Computed values

| Compound | Method | Remark | Migration energy of the As–vacancy pair on Rh sites along [001] [eV] | Migration energy of the As–vacancy pair on Rh sites along [12̄0] [eV] | Migration energy of the As interstitial or interstitialcy along [001] [eV] | Migration energy of the As interstitial or interstitialcy along [12̄0] [eV] |
|---|---|---|---|---|---|---|
| As grain-boundary diffusion in fcc Rh along the Σ5 (210)[001] symmetric tilt boundary | DFT-PBEsol | the same calculation in r2SCAN missed its lab check | 0.99 | 1.76 | 1.10 | 1.79 |